DFT results

With PBE0-D3(BJ)//ωB97X-D3(BJ), we obtain for the gas-phase dissociation PHMe2 → PMe2 + H (remark: not checked against measurements) a bond dissociation energy at 0 K of 3.23 eV.